compound & system & method & remark & quadrupolar coupling C_Q(²H) [MHz] & EFG asymmetry parameter η \\
\hline
InGaZnO$_{4}$ quenched into the amorphous state at 3 K ps⁻¹ & H atom (neighbours In at 1.76 Å (which has 4 O); nearest O at 2.41 and 2.54 Å) at an O vacancy holding two H (charge 0; as two H on metals; the missing O was bonded to 1 In, 1 Ga and 2 Zn; nearest metals Ga at 1.9 Å, Zn at 2.2 Å, In at 2.4 Å, Zn at 2.5 Å and Ga at 3.5 Å) & r2SCAN & such values missed their lab check, which had only other elements; a learned potential made the glass & 0.055 & 0.07 \\